DFT results

We ran DFT (PBEsol) on Sn substituting for Sc in ScF3 (Pm-3m) (1 in 8) (remark: doubtful) and found that its total spin moment per cell is 0.481 μB and its largest on-site spin moment is 0.128 μB.

We ran HSEsol on a silicon substitutional on aluminum (Si_Al) (next to 1 C and 3 N) in Al6C3N2 (R-3m) (1-in-24 replacement) (remark: doubtful) and found that its total spin moment per cell is 0.500 μB and its largest on-site spin moment is 0.016 μB.

We ran r2SCAN meta-GGA on Cu substituting for Cr in L12 CrPt3 (Pm-3m) (1 in 8) (remark: doubtful) and found that its total spin moment per cell is 20.49 μB.

We ran optPBE-vdW on a silicon substitutional on nitrogen (Si_N) in La4NS3Cl3 (P63mc) (1-in-4 replacement) and found that its total spin moment per cell is 1 μB and its largest on-site spin moment is 0.198 μB.

When a neutral Pd vacancy (site 4 of 4) in Ti2VPd9 (P4/mmm) (48-atom cell) is calculated with r2SCAN meta-GGA (remark: doubtful: the k-mesh, or the interpolation on it, may be too coarse), the total spin moment per cell is 7.273 μB and the largest on-site spin moment is 1.978 μB.

We ran DFT-LDA on a mercury substitutional on gallium (Hg_Ga) in Ga2S2Se (I41md) (1-in-12 replacement) (remark: doubtful: the moment doesn't fit the electron count, so bands are partly filled on this k-mesh) and found that its total spin moment per cell is 0.769 μB and its largest on-site spin moment is 0.306 μB.

We ran rev-vdW-DF2 on Nb substituting for Hf in Sr2HfSnO6 (P21/c) (1 in 4) and found that its total spin moment per cell is 1.001 μB and its largest on-site spin moment is 0.748 μB.

When an arsenic substitutional on tungsten (As_W) in monoclinic ZnWO4 (1-in-4 replacement) is calculated with r2SCAN meta-GGA, the total spin moment per cell is 1 μB and the largest on-site spin moment is 0.252 μB.

We ran DFT (PBEsol) on a neutral native oxygen interstitial (O_i) in tavorite LiNiSO4F (supercell size: 32 atoms) and found that its total spin moment per cell is 0.000 μB and its largest on-site spin moment is 1.609 μB.

When a potassium substitutional on cesium (K_Cs) in cesium neptunium bromide (Cs2NpBr6) (Fm-3m) (1-in-8 replacement) is calculated with PBEsol+U, the total spin moment per cell is 12 μB and the largest on-site spin moment is 3.330 μB.

We ran r2SCAN+D3(BJ)-ATM on B substituting for Zn (site 1 of 6) in AgZn3GaS5 (P1) (1 in 12) and found that its total spin moment per cell is 1 μB and its largest on-site spin moment is 0.235 μB.

When a neutral N vacancy (site 2 of 3) in Ca2LaTaN4 (Pmn21) (32-atom cell) is calculated with DFT (PBEsol), the total spin moment per cell is 1 μB and the largest on-site spin moment is 0.076 μB.

We ran rVV10 on a neutral vacancy on the fluorine sublattice (V_F) (site 1 of 6) in barium rhodium fluoride (BaRh2F12) (P-1) (supercell size: 30 atoms) and found that its total spin moment per cell is 7 μB and its largest on-site spin moment is 0.970 μB.

We ran PBEsol+SOC on Hg substituting for Ga (site 2 of 2) in CdGa4O7 (C2/c) (1 in 8) and found that its total spin moment per cell is 0.974 μB, its largest on-site spin moment is 0.342 μB and its magnitude of the largest atomic orbital magnetic moment is 0.035 μB.

When a neutral Sn vacancy (site 1 of 2) in HfSn3O8 (Immm) (24-atom cell) is calculated with MS0, the total spin moment per cell is 4 μB and the largest on-site spin moment is 0.581 μB.

When a neutral vacancy on the indium sublattice (V_In) (site 1 of 2) in scandium indium nitride (ScInN2) (Pmmm) (supercell size: 24 atoms) is calculated with DFT-LDA (remark: doubtful: the moment doesn't fit the electron count, so bands are partly filled on this k-mesh), the total spin moment per cell is 2.006 μB and the largest on-site spin moment is 0.469 μB.

When a carbon substitutional on nitrogen (C_N) (site 1 of 2) in CaSiN2 (Pna21) (1-in-16 replacement) is calculated with BLYP, the total spin moment per cell is 1 μB and the largest on-site spin moment is 0.631 μB.

When a neutral P-on-Al antisite (site 1 of 6) in Al3NP2 (P3m1) (48-atom cell) is calculated with HSE06 hybrid DFT (remark: doubtful), the total spin moment per cell is 0.500 μB and the largest on-site spin moment is 0.119 μB.

When Mg substituting for Na in Na2UO4 (Pbam) (1 in 8) is calculated with DFT (PBEsol), the total spin moment per cell is 1 μB and the largest on-site spin moment is 0.199 μB.

When Al substituting for Mo in scheelite-type SrMoO4 (I41/a) (1 in 4) is calculated with DFT (PBEsol) (remark: doubtful: it relaxed to a cell whose proportions differ from the given one's by over 8%), the total spin moment per cell is 3 μB and the largest on-site spin moment is 0.548 μB.

We ran DFT-LDA on a neutral Bi vacancy (site 1 of 2) in CsRbCa2Bi2 (P4mm) (24-atom cell) and found that its total spin moment per cell is 0.955 μB and its largest on-site spin moment is 0.104 μB.

When V substituting for Ga in β-GaSe (P63/mmc) (1 in 16) is calculated with DFT-LDA, the total spin moment per cell is 2 μB and the largest on-site spin moment is 1.767 μB.

When a bromine substitutional on sulfur (Br_S) (site 5 of 5) in Cd4Zn4S5Te3 (P3m1) (1-in-15 replacement) is calculated with TM (remark: doubtful), the total spin moment per cell is 0.318 μB and the largest on-site spin moment is 0.018 μB.

When Au substituting for Mg in Ca3MgO4 (Pmmm) (1 in 4) is calculated with TASK, the total spin moment per cell is 0.999 μB and the largest on-site spin moment is 0.471 μB.

We ran r2SCAN meta-GGA on a vanadium substitutional on cadmium in CdCN2 (R-3m) (6.25% V substitution) and found that its total spin moment per cell is 3 μB and its largest on-site spin moment is 2.410 μB.

When neutral hydrogen at an interstitial site (H_i) in Al3PAs2 (I-4m2) (supercell size: 30 atoms) is calculated with DFT-LDA (remark: doubtful), the total spin moment per cell is 0.407 μB and the largest on-site spin moment is 0.124 μB.

We ran r2SCAN+rVV10 on a neutral vacancy on the arsenic sublattice (V_As) in Zr3Ni4Sb2As2 (Fmm2) (supercell size: 33 atoms) (remark: doubtful) and found that its total spin moment per cell is 0.926 μB.

We ran r2SCAN meta-GGA on Mg12CSe11 (R3) (pair in the far arrangement) and found that its total spin moment per cell is 4 μB and its largest on-site spin moment is 1.231 μB.

When a chlorine substitutional on oxygen (Cl_O) (site 1 of 3) in NaPb2O6I (P21/c) (1-in-24 replacement) is calculated with r2SCAN meta-GGA, the total spin moment per cell is 1 μB and the largest on-site spin moment is 0.167 μB.

We ran AM05 on a tin substitutional on phosphorus (Sn_P) in Zn4P6N12S (I-43m) (1-in-12 replacement) and found that its total spin moment per cell is 0.946 μB and its largest on-site spin moment is 0.058 μB.

We ran DFT (PBEsol) on a lead substitutional on aluminum (Pb_Al) in rhombohedral LaAlO3 (R-3c) (12.5% Pb substitution) and found that its total spin moment per cell is 1 μB and its largest on-site spin moment is 0.211 μB.

We ran SCAN on Ga substituting for Si in Mg2SiO4 (Cmc21) (1 in 6) and found that its total spin moment per cell is 0.990 μB and its largest on-site spin moment is 0.143 μB.